When a tungsten-on-gallium substitution in GaP (total spin moment of 1 μB in the 0 charge state and 0 μB in the -1 charge state) is calculated with HISS (remark: this method missed its lab check), the (0/−) charge transition level above the VBM is 1.84 eV and the (0/−) charge transition level below the CBM is 0.70 eV.
We ran r2SCAN + T-matrix and Boltzmann transport on As on O's site in MgO (Fm-3m) (charge +1, 2 unpaired electrons, no free-carrier scattering, 1e20 defects/cm³) (remark: this method missed its lab check on dopants that give free carriers; the defect's scattering is probably a little low; leaves out scattering by the defect's spin or reorientation) and found that its kL (T = 200 K) is 46.6 W/(m K), its kL (T = 400 K) is 26.7 W/(m K) and its kL (T = 600 K) is 18.5 W/(m K).
When the gas-phase reaction HfI4 + SiH3OH → Hf(OSiH3)I3 + HI (second reactant: a molecular model of a lone silanol, in its smallest model; surface modeled: silica) is calculated with r2SCAN-D4//ωB97X-D3(BJ) (remark: not checked against measurements), the heat of reaction ΔH at 298 K is -32.7 kJ/mol.
We ran ωB97X-D3(BJ) on the gas-phase ligand exchange WH2Cp2 + AlCl3 → WH2CpCl + AlCpCl2 and found that its R_W–C (reacting bond in reactant 1) is 2.22 angstrom, its Mayer's bond order for the reacting tungsten-carbon bond in the first-listed reactant is 2.46, its Hirshfeld charge of W in the first reactant is 0.17 e, its length of the aluminum–chlorine bond that reacts in the second reactant is 2.07 angstrom, its Mayer bond order of the second reactant's reacting aluminum–chlorine bond is 1.27 and its Hirshfeld (stockholder) charge of aluminum in the second reactant is 0.54 e.
When AlH3(NMe3) adsorbed on bare Cu(111) (coverage 1.14 per nm², reacted: split into AlC3H11N (on Cu) and H (on Cu), 1 Al-H bond opened) is calculated with r2SCAN+rVV10 (remark: this method missed its lab check; other products may be lower), the reactive adsorption energy relative to the gas-phase molecule (negative = exothermic) is -1.98 eV.
When an In atom (bonded to 6 O; to 5 O without the defect; 3.93 Å from the defect) at interstitial H (charge -1; as H on metal; nearest metals In at 1.9 Å, Ga at 2.0 Å, Ga at 2.1 Å, Ga at 2.8 Å and Zn at 3.4 Å) in amorphous In-Ga-Zn oxide (In:Ga:Zn = 4:2:3) is calculated with r²SCAN (remark: not checked against measurements; a learned potential made the glass; usually not the lowest form at this charge; without the cell's charged background, about 0.2 eV higher per unit of positive charge; with the core hole its sign may differ), the initial-state ΔBE(In 1s) vs. the In mean in the defect-free film is 0.38 eV and the initial-state In 1s core-level shift (CLS) from the same atom's binding energy in the pristine structure is 0.01 eV.
We ran rev-vdW-DF2 on r2SCAN+rVV10 geometries on the reaction B-O + H2 → B-H + H-O of one molecule with one B-O bond in BPSG oxide with atomic ratios B/Si = 3/14 and P/Si = 2/14 (simulation cell Si28B6P4O75) (lowest identified by screening such bonds) (remark: the same calculation in r2SCAN+rVV10 missed its lab check on reaction energies; the glass is a bond-switching model) and found that its reaction energy ΔE referenced to the isolated molecule and the bare glass, negative if favorable is 0.42 eV.
We ran CCSD(T)//ωB97X-D3(BJ) on the gas-phase dissociation GaHMeCl → GaHMe + Cl (remark: not checked against measurements) and found that its dissociation energy at 0 K is 4.66 eV.